r²SCAN run on rhombohedral La8Ge3AsTe4 [R-3m, #166] finished: a = 8.984 Å, c lattice constant = 22.48 Å
r²SCAN run on Cu10Sn3 [P63/m], Au substituting for Cu (site 2 of 4), 1 in 20 finished: a = 7.324 Å, c lattice constant = 7.916 Å, doped-site bond distance d_avg, averaged over the 11 nearest neighbours = 2.717 Å, change in average atomic volume = 2.064 %